Simulation summary

MACE-MPA-0 (machine-learned potential) run on AgAu2CuNa12O8 in #38 finished: B0 = 37 GPa